DFT results

[r2SCAN] CoNiIr (Cmcm): modulus of the Co atomic spin moment with SO coupling = 2.02 μ_B, modulus of the Ni atomic spin moment with SO coupling = 0.86 μ_B, modulus of the Ir atomic spin moment with SO coupling = 0.67 μ_B, total spin magnetic moment with spin-orbit coupling = 3.39 μB per formula unit
[r2SCAN+rVV10] La8AsTe4S3 (R-3m): stiffness coefficient c11 = 116 GPa, stiffness coefficient c12 = 36.4 GPa, stiffness coefficient c13 = 53.6 GPa, stiffness coefficient c33 = 103 GPa, stiffness coefficient c44 = 56.2 GPa, stiffness coefficient c14 = -25.1 GPa